Task: estimate the r²SCAN result for RbPt4Si4 (rubidium platinum silicide) [I4/m, #87].
Answer: bandwidth of hyperbolic dispersion 0.00 eV, metric chroma (C*) 6, L* 69, a* value 1, colour coordinate b* -6 and minimum plasma frequency over polarization directions 2.98 eV

Task: estimate the r2SCAN+rVV10 result for CuMg2IBr4 [P21/m].
Answer: calculated band gap 2.5 eV

Task: estimate the PBE result for Li5RuRhSi3 (lithium ruthenium rhodium silicide) [I-4m2, #119].
Answer: ΔE_f -0.3 eV per atom

Task: estimate the r2SCAN+rVV10 result for Cs2SrBr4 (cesium strontium bromide) [I4/mmm, #139].
Answer: maximum Brillouin figure of merit n⁷p²/(ρv) 263.2 10⁻⁹ m² s/kg, pressure dependence of the mean index of refraction d⟨n⟩/dP 29.25 10⁻³ per GPa and highest AO figure of merit for longitudinal acoustic waves 23.4 10⁻¹⁵ s³/kg

Q: What does a constant relaxation time in r2SCAN with spin-orbit coupling give for GaGeTe [R-3m] (temperature: 600, doping: 20)?
A: The S (n-type, 10²⁰ cm⁻³, 600 K, constant τ) is -185 μV K⁻¹ and the thermopower at 600 K for hole doping of 10²⁰ cm⁻³ within the constant scattering time approximation is 95 μV K⁻¹.

Task: estimate the r2SCAN+rVV10 result for CoGaO3 (cobalt gallium oxide) [R3c, #161].
Answer: ρ_calc 6.55 g cm⁻³, E_compound − E_competing phases 36 meV per atom and cohesive energy per atom 5.04 eV per atom

Task: estimate the PBE result for Na2Zn3As2Te [P63mc, #186].
Answer: ΔE_f -0.5 eV per atom

Q: What does r²SCAN give for LuNiSi3 (lutetium nickel silicide) [Cmmm, #65]?
A: The spin polarization of the current (negative for minority spin) is 0.0 %, the smallest principal value of the plasma frequency tensor is 2.73 eV, the free-carrier plasma frequency along the direction where it is highest is 5.16 eV, the resistivity–MFP product is 19.5 10⁻¹⁶ Ω m², the ρλ figure of merit along the optimum axis is 14.8 10⁻¹⁶ Ω m² and the resistivity–mean free path product along the least favorable axis is 47.0 10⁻¹⁶ Ω m².